DFT results

| crystal | space group | theory | calculated least direct gap [eV] |
|---|---|---|---|
| InAl3O6 | R32 | DFT (PBE) | 3.57 |